Calculated properties

H at the Σ3(111)[1-10] symmetric tilt CTB of fcc Rh, interstitial solute, 5.33×10¹⁴ atoms/cm² by PBEsol + Landauer transport (remark: the same calculation in r2SCAN missed its lab check on pure metals' clean boundaries; the solute hardly binds there; the solute's site lies off the boundary plane; may not be converged) => increase in resistance-area product over the clean boundary 0.0205 fΩ m², AR 0.0985 fΩ m², average reflection probability R 17.8 %, G/A (Landauer) 1.807 ×10¹⁵ S/m²
interstitial C at the Σ11 (113)[1-10] symmetric tilt grain boundary in L12 Al3Sc, number of solute atoms per unit GB area = 1.81 nm⁻² by PBEsol + Landauer transport (remark: the same calculation in r2SCAN missed its lab check on pure metals' clean boundaries; may not be converged) => increase in resistance-area product over the clean boundary 0.23 fΩ m², AR 1.94 fΩ m², average reflection probability R 52.8 %, G/A (Landauer) 0.2715 ×10¹⁵ S/m²
symmetric [1-10] tilt boundary Σ19 (116) with Al solute in its core in body-centred cubic Mo, substitutional at Mo site, 3.27 solute atoms/nm² by r2SCAN + Landauer transport (remark: this method missed its lab check on pure metals' clean boundaries; may not be converged) => increase in resistance-area product over the clean boundary 0.050 fΩ m², AR 0.901 fΩ m², average reflection probability R 52.7 %, G/A (Landauer) 0.5852 ×10¹⁵ S/m²
phosphorus at a Σ3 (112)[1-10] symmetrical tilt grain boundary in face-centered cubic iridium, interstitial solute, 1.38×10¹⁴ atoms/cm² by r2SCAN + Landauer transport (remark: this method missed its lab check on pure metals' clean boundaries; may not be converged) => increase in resistance-area product over the clean boundary -0.060 fΩ m², AR 0.515 fΩ m², average reflection probability R 50.6 %, G/A (Landauer) 0.9834 ×10¹⁵ S/m²
Ti at the (10-12)[1-210] symmetric tilt boundary in hexagonal close-packed Ru, substitutional at Ru site, 2.92 solute atoms/nm² by r2SCAN + Landauer transport (remark: this method missed its lab check on pure metals' clean boundaries; may not be converged) => increase in resistance-area product over the clean boundary 0.022 fΩ m², AR 0.567 fΩ m², average reflection probability R 49.6 %, G/A (Landauer) 0.8759 ×10¹⁵ S/m²
Ni at the Σ5 (210)[001] symmetric tilt grain boundary in fcc Cu, substituting for Cu, 3.5 solute atoms per nm² by r2SCAN + Landauer transport (remark: this method missed its lab check on pure metals' clean boundaries; the solute hardly binds there; the solute's site lies off the boundary plane) => increase in resistance-area product over the clean boundary 0.050 fΩ m², AR 0.192 fΩ m², average reflection probability R 18.2 %, G/A (Landauer) 0.9463 ×10¹⁵ S/m²
interstitial O at the asymmetric 31° grain boundary (-5 -3 4)/(-3 2 1) in θ-CuAl2, site ranked 1 of 88 from the most stable by a learned potential, 0.91 solute atoms per nm² by LAK + Landauer transport (remark: the same calculation in r2SCAN missed its lab check on pure metals' clean boundaries) => increase in resistance-area product over the clean boundary 0.063 fΩ m², AR 1.10 fΩ m², mean electron reflectivity seen from the (-5 -3 4) grain 51.2 %, mean electron reflectivity seen from the (-3 2 1) grain 49.7 %, G/A (Landauer) 0.4600 ×10¹⁵ S/m²
interstitial boron impurity at the (011) twin plane of NiSi (MnP prototype), number of solute atoms per unit GB area = 1.51 nm⁻² by PBEsol + Landauer transport (remark: the same calculation in r2SCAN missed its lab check on pure metals' clean boundaries; may not be converged) => increase in resistance-area product over the clean boundary 0.060 fΩ m², AR 1.84 fΩ m², average reflection probability R 51.2 %, G/A (Landauer) 0.2779 ×10¹⁵ S/m²
Si substituting for Al at the Σ5 (210)[001] symmetric tilt grain boundary in CsCl-type RuAl, 0.84 solute atoms per nm² by PBEsol + Landauer transport (remark: the same calculation in r2SCAN missed its lab check on pure metals' clean boundaries; may not be converged) => increase in resistance-area product over the clean boundary 0.1 fΩ m², AR 1.80 fΩ m², average reflection probability R 70.6 %, G/A (Landauer) 0.3933 ×10¹⁵ S/m²
B at the Σ3 (111)[1-10] symmetric tilt grain boundary in bcc W, interstitial, 1.44 solute atoms per nm² by r2SCAN + Landauer transport (remark: this method missed its lab check on pure metals' clean boundaries; may not be converged) => increase in resistance-area product over the clean boundary -0.070 fΩ m², AR 1.40 fΩ m², average reflection probability R 54.2 %, G/A (Landauer) 0.3872 ×10¹⁵ S/m²
Ag_Al substitution at the Σ3 (112)[1-10] STGB in CsCl-type NiAl, number of solute atoms per unit GB area = 1.24 nm⁻² by LAK + Landauer transport (remark: the same calculation in r2SCAN missed its lab check on pure metals' clean boundaries; may not be converged) => increase in resistance-area product over the clean boundary 0.027 fΩ m², AR 0.333 fΩ m², average reflection probability R 25.8 %, G/A (Landauer) 0.7757 ×10¹⁵ S/m²
Si-site Mo in the (112)[1-10] symmetric tilt GB of MoSi2 (C11b), number of solute atoms per unit GB area = 1.22 nm⁻² by PBEsol + Landauer transport (remark: the same calculation in r2SCAN missed its lab check on pure metals' clean boundaries; may not be converged; sensitive to the cell, as the crystal has few channels) => increase in resistance-area product over the clean boundary -4.9 fΩ m², AR 8.84 fΩ m², average reflection probability R 56.0 %, G/A (Landauer) 0.06340 ×10¹⁵ S/m²